DFT results

Compound; Symmetry; Case; Functional; a-axis lattice constant [Å]; Cell parameter along the c axis [Å]; Crystal density [g/cm³]; Mean distance to the closest neighbouring atom [Å]; Shortest bond length from Mn to its first coordination sphere [Å]; Longest Mn bond length in the first coordination shell [Å]
Mn2P2S3Se3; R3, no. 146; +0.5% (0001) biaxial strain; r²SCAN+rVV10; 6.229; 19.64; 3.811; 2.213; 2.614; 2.719